First-principles data

Calculations on gaseous VCl3(NEt2)⁺ (singlet, cation of: trichloro(diethylamido)vanadium) with ωB97X-D3(BJ) (remark: the ion is at best metastable) yield a Hirshfeld charge on the V atom of 0.45 e, a least positive Hirshfeld charge on one Cl atom of 0.02 e, a most positive Hirshfeld charge on one Cl atom of 0.07 e and a Hirshfeld charge on the diethylamido ligand of 0.45 e.